formula & system & method & shortest bond from adsorbate O to surface Ru [Å] \\
\hline
methanol on the bare RuO2(110) surface & undissociated, 0.85 molecules/nm² & vdW-DF2 & 2.23 \\